{"compound": "LiO₈", "space_group": "P-1, #2", "method": "r2SCAN+D3(BJ)", "remark": "doubtful: a missing or small moment may come from starting with too little spin, or none", "density of states within about 0.4 eV of the Fermi level [states/eV per atom]": 0.296}
{"compound": "NbRh", "space_group": "P4/mmm", "system": "Ti substituting for Nb, 1 in 16", "method": "PBEsol", "density of states within about 0.4 eV of the Fermi level [states/eV per atom]": 0.862}
{"compound": "TaNbNi₂Si₄", "space_group": "P4mm, #99", "method": "PBEsol", "density of states within about 0.4 eV of the Fermi level [states/eV per atom]": 0.568, "spin polarisation near the Fermi level [%]": -3.89, "largest spin moment on one atom [μB]": 0.157}
{"compound": "Ir₂AuZn₃", "space_group": "P4/mmm, #123", "system": "magnesium substituting for zinc (next to 4 Au, 4 Ir and 6 Zn), substitution level 1/12", "method": "r²SCAN", "density of states within about 0.4 eV of the Fermi level [states/eV per atom]": 0.307}
{"compound": "Mg₃Y₃PdGa₂", "space_group": "P31m, #157", "system": "neutral antisite gallium on the magnesium sublattice, 27-atom host supercell", "method": "LDA", "density of states within about 0.4 eV of the Fermi level [states/eV per atom]": 0.657}
{"compound": "Pt₄Pd₃Al", "space_group": "C2/m, #12", "system": "indium substituting for aluminum, substitution level 1/4", "method": "HSE06", "density of states within about 0.4 eV of the Fermi level [states/eV per atom]": 0.742}
{"compound": "ScNbCo₄", "space_group": "F-43m, #216", "system": "zinc substituting for cobalt, substitution level 1/16", "method": "PBEsol", "density of states within about 0.4 eV of the Fermi level [states/eV per atom]": 1.263}
{"compound": "HfSnS3Te", "space_group": "Cm", "system": "neutral Sn-on-S antisite (site 2 of 6), 24-atom cell", "method": "HSE06+D3(BJ)", "density of states within about 0.4 eV of the Fermi level [states/eV per atom]": 0.074}
{"compound": "MgTaN₂", "space_group": "I4₁/amd, #141", "system": "carbon substituting for nitrogen, substitution level 1/16", "method": "MS-B86bl", "density of states within about 0.4 eV of the Fermi level [states/eV per atom]": 0.212}
{"compound": "LaNiCu2", "space_group": "P63/mmc", "method": "PBEsol", "density of states within about 0.4 eV of the Fermi level [states/eV per atom]": 0.719}
{"compound": "Ti", "space_group": "P6/mmm", "system": "Rh substituting for Ti (11-fold site), 1 in 36", "method": "PBEsol", "density of states within about 0.4 eV of the Fermi level [states/eV per atom]": 1.204}
{"compound": "Pd₅BiSe", "space_group": "P4/mmm, #123", "method": "HSE06", "density of states within about 0.4 eV of the Fermi level [states/eV per atom]": 0.457}
{"compound": "Co5Pt2Pd", "space_group": "I4/mmm", "system": "Fe substituting for Co (next to 6 Co, 2 Pd and 4 Pt), 1 in 20", "method": "PBEsol", "density of states within about 0.4 eV of the Fermi level [states/eV per atom]": 1.141, "spin polarisation near the Fermi level [%]": -59.45, "net spin moment of the cell [μB]": 41.35, "largest spin moment on one atom [μB]": 2.891}
{"compound": "V₃Mo₃Si₂", "space_group": "R32, #155", "method": "r²SCAN", "density of states within about 0.4 eV of the Fermi level [states/eV per atom]": 0.465}
{"compound": "ZrPd2Si2", "space_group": "I4/mmm", "system": "neutral Zr vacancy, 25-atom cell", "method": "AM05", "density of states within about 0.4 eV of the Fermi level [states/eV per atom]": 0.561}
{"compound": "TiCr₂", "space_group": "Fd-3m, #227", "system": "scandium substituting for titanium, substitution level 1/8", "method": "MS0", "density of states within about 0.4 eV of the Fermi level [states/eV per atom]": 0.713}
{"compound": "CrFe5Pd2", "space_group": "I4/mmm", "method": "vdW-DF2", "remark": "doubtful", "density of states within about 0.4 eV of the Fermi level [states/eV per atom]": 1.083, "spin polarisation near the Fermi level [%]": -14.03, "largest spin moment on one atom [μB]": 1.898}
{"compound": "K₂AgCuF₆", "space_group": "I4/mmm, #139", "method": "HSE06", "density of states within about 0.4 eV of the Fermi level [states/eV per atom]": 0.236}
{"compound": "Cu2HgSnSe3Te", "space_group": "Cm", "system": "neutral Hg-on-Sn antisite, 32-atom cell", "method": "PBEsol+D3(BJ)", "density of states within about 0.4 eV of the Fermi level [states/eV per atom]": 0.369}
{"compound": "Ta₂Mo₄C₅", "space_group": "P1, #1", "method": "HSE06", "density of states within about 0.4 eV of the Fermi level [states/eV per atom]": 0.342}
{"compound": "L12 Fe₃Pt", "space_group": "Pm-3m, #221", "system": "cadmium substituting for platinum, substitution level 1/8", "method": "BEEF-vdW", "density of states within about 0.4 eV of the Fermi level [states/eV per atom]": 1.080, "spin polarisation near the Fermi level [%]": -46.16, "net spin moment of the cell [μB]": 64.72, "largest spin moment on one atom [μB]": 2.616}
{"compound": "Si7C5Ge2", "space_group": "Imm2", "system": "P substituting for Ge, 1 in 4", "method": "r2SCAN+SOC", "density of states within about 0.4 eV of the Fermi level [states/eV per atom]": 0.091}
{"compound": "Mg₆InGa₅", "space_group": "C2/m, #12", "system": "neutral gallium vacancy (site 3 of 3), 24-atom host supercell", "method": "r2SCAN+D3(BJ)-ATM", "density of states within about 0.4 eV of the Fermi level [states/eV per atom]": 0.348}
{"compound": "Mg₂Pd₉In", "space_group": "P4/mmm, #123", "system": "neutral magnesium vacancy, 24-atom host supercell", "method": "r2SCAN-L", "density of states within about 0.4 eV of the Fermi level [states/eV per atom]": 0.876}
{"compound": "TaWMoP₃", "space_group": "R3, #146", "system": "neutral tungsten self-interstitial, 24-atom host supercell", "method": "HSE06", "density of states within about 0.4 eV of the Fermi level [states/eV per atom]": 0.338}
{"compound": "GaAl₃N₃As", "space_group": "P3m1, #156", "method": "AM05", "density of states within about 0.4 eV of the Fermi level [states/eV per atom]": 0.129}
{"compound": "Zr₄AuSnC₂", "space_group": "P-6m2, #187", "system": "zinc substituting for gold, substitution level 1/4", "method": "HSE06", "density of states within about 0.4 eV of the Fermi level [states/eV per atom]": 0.431}
{"compound": "BaPd₃Ge", "space_group": "Imma, #74", "method": "PBEsol", "density of states within about 0.4 eV of the Fermi level [states/eV per atom]": 0.413}
{"compound": "Sr₂PdZn", "space_group": "R3m, #160", "system": "neutral antisite zinc on the palladium sublattice, 28-atom host supercell", "method": "LDA", "density of states within about 0.4 eV of the Fermi level [states/eV per atom]": 0.588}
{"compound": "V3Sn", "space_group": "P4/mmm", "system": "In substituting for Sn, 1 in 8", "method": "HSEsol", "density of states within about 0.4 eV of the Fermi level [states/eV per atom]": 0.640}
{"compound": "Ba₂CuO₃", "space_group": "Immm, #71", "system": "yttrium substituting for barium, 25% Y doping", "method": "MS0", "density of states within about 0.4 eV of the Fermi level [states/eV per atom]": 0.251}
{"compound": "CoNiV4Se8", "space_group": "P-1", "method": "BEEF-vdW", "remark": "doubtful: the average over energy may be far from the value at the Fermi level itself, and can even change the other way", "density of states within about 0.4 eV of the Fermi level [states/eV per atom]": 0.788}